{"formula": "ordered Ba0.5Sr0.5HfO3", "sg": "Fm-3m, cubic", "xc": "SevenNet-l3i5 (machine-learned potential)", "energy relative to the P4/mmm order with 33% unlike pairs [meV/atom]": 4.446}